| Compound | Space group | Method | Remark | E$_f$ [eV per atom] |
|---|---|---|---|---|
| TeCl | C2/m | PET-MAD-S 1.6+D3(BJ) (machine-learned potential) | - | -0.5 |
| PbCdTe2 | P3m1 | LDA+SOC | doubtful: it includes the strain energy of another functional's geometry | -0.2 |
| AlNb$_4$TiC$_2$ | P$\bar{6}$m2 | WC | doubtful: it includes the strain energy of another functional's geometry | -0.5 |
| MgAl2ZrO6 | P-3m1 | LDA | doubtful: it includes the strain energy of another functional's geometry | -3.3 |